DFT results

Task: estimate the PET-OMat-S (machine-learned potential) result for Na10CuAgAs4 (P2/m).
Answer: bulk modulus 25 GPa

Task: estimate the DFT (PBEsol) result for Hf2Ti3Si4 (P21/c).
Answer: bulk modulus 159 GPa

Q: What does MACE-MPA-0 (machine-learned potential) give for ordered Mo0.5W1.5CrPdN (Fmmm)?
A: The bulk modulus is 280 GPa.

Q: What does DFT (PBEsol) give for La2SbTe3 (P4/nmm)?
A: The bulk modulus is 61 GPa.

Task: estimate the PET-OMat-S (machine-learned potential) result for Y3NbRu4 (P4/mmm).
Answer: bulk modulus 131 GPa

Task: estimate the DFT (PBEsol) result for delta-TiCu.
Answer: bulk modulus 137 GPa

Task: estimate the DFT (PBEsol) result for IrIn6Se2S (P1).
Answer: bulk modulus 36 GPa

Q: What does PET-OMat-S (machine-learned potential) give for W5RuIr4 (P4/mmm)?
A: The bulk modulus is 319 GPa.

Q: What does PET-MAD-S 1.6 (machine-learned potential) give for Zr2Ti4MoN7 (C2/m)?
A: The bulk modulus is 245 GPa.

Q: What does DFT (PBEsol) give for Mn6Co5Ga (Cmmm)?
A: The bulk modulus is 206 GPa.

Q: What does MACE-MPA-0 (machine-learned potential) give for CoPd2Ni5 (R3m)?
A: The bulk modulus is 200 GPa.

Q: What does PET-OMat-S (machine-learned potential) give for YFe6Si6 (P6/mmm)?
A: The bulk modulus is 167 GPa.

Task: estimate the PET-OMat-S (machine-learned potential) result for LaCrF6 (Fm-3m).
Answer: bulk modulus 76 GPa

Task: estimate the DFT (PBEsol) result for Hf3NbAl2 (P-3m1).
Answer: bulk modulus 128 GPa

Q: What does DFT (r2SCAN) give for Ni2AuZn (P4/mmm)?
A: The bulk modulus is 178 GPa.

Task: estimate the MACE-MPA-0 (machine-learned potential) result for Co2PtNi9 (P-3m1).
Answer: bulk modulus 220 GPa

Q: What does DFT (PBEsol) give for Ta6Mo3W2Co (Immm)?
A: The bulk modulus is 250 GPa.

Task: estimate the BEEF-vdW result for Sn2PtS3Se3 (P3m1).
Answer: bulk modulus 23 GPa

Task: estimate the DFT (PBEsol) result for Hf4ZnGa (P4/mcc).
Answer: bulk modulus 121 GPa

Task: estimate the DFT (r2SCAN) result for CoCuAl2 (Cmme).
Answer: bulk modulus 164 GPa

Task: estimate the PET-OMat-S (machine-learned potential) result for Hf5ZrN6 (P-6).
Answer: bulk modulus 219 GPa

Q: What does DFT (PBEsol) give for Pt2Ni2Cu5Al (C2)?
A: The bulk modulus is 198 GPa.

Q: What does DFT (PBEsol) give for Zr3SiO (Cmcm)?
A: The bulk modulus is 168 GPa.

Task: estimate the MACE-MPA-0 (machine-learned potential) result for Cd4ZnO5 (R3m).
Answer: bulk modulus 93 GPa